Calculated properties

- Tl4CdBr6 [Im-3m]: r²SCAN+rVV10 largest Brillouin scattering figure of merit n⁷p²/ρv 623 10⁻⁹ m² s/kg, orientation-averaged dn/dp 65.65 10⁻³ per GPa, largest stress-optical coefficient 22.28 per TPa, maximum acousto-optic figure of merit M<sub>2</sub> for longitudinal waves 115.63 10⁻¹⁵ s³/kg
- Cs2CeCl6 [P-3m1]: r²SCAN+rVV10 largest Brillouin scattering figure of merit n⁷p²/ρv 433.2 10⁻⁹ m² s/kg, orientation-averaged dn/dp 42.50 10⁻³ per GPa, largest stress-optical coefficient 17.7 per TPa, maximum acousto-optic figure of merit M<sub>2</sub> for longitudinal waves 39.48 10⁻¹⁵ s³/kg
- Sr2OsH6 [Fm-3m]: r²SCAN+rVV10 largest Brillouin scattering figure of merit n⁷p²/ρv 86.0 10⁻⁹ m² s/kg, orientation-averaged dn/dp 7.22 10⁻³ per GPa, largest stress-optical coefficient 5.11 per TPa, maximum acousto-optic figure of merit M<sub>2</sub> for longitudinal waves 3.48 10⁻¹⁵ s³/kg
- triclinic Tl<sub>2</sub>Ba<sub>3</sub>I<sub>8</sub> [P1]: r²SCAN+rVV10 largest Brillouin scattering figure of merit n⁷p²/ρv 928.4 10⁻⁹ m² s/kg, orientation-averaged dn/dp 51.15 10⁻³ per GPa, largest stress-optical coefficient 26.06 per TPa, maximum acousto-optic figure of merit M<sub>2</sub> for longitudinal waves 101 10⁻¹⁵ s³/kg
- Rb2Pt3Se4 [Fmmm]: r²SCAN+rVV10 largest Brillouin scattering figure of merit n⁷p²/ρv 2615.3 10⁻⁹ m² s/kg, orientation-averaged dn/dp 64.14 10⁻³ per GPa, largest stress-optical coefficient 51.7 per TPa, maximum acousto-optic figure of merit M<sub>2</sub> for longitudinal waves 546.5 10⁻¹⁵ s³/kg
- triclinic Tl<sub>2</sub>(IO<sub>3</sub>)<sub>3</sub> [P-1]: r²SCAN+rVV10 largest Brillouin scattering figure of merit n⁷p²/ρv 868.3 10⁻⁹ m² s/kg, orientation-averaged dn/dp 34.02 10⁻³ per GPa, largest stress-optical coefficient 25.62 per TPa, maximum acousto-optic figure of merit M<sub>2</sub> for longitudinal waves 88.5 10⁻¹⁵ s³/kg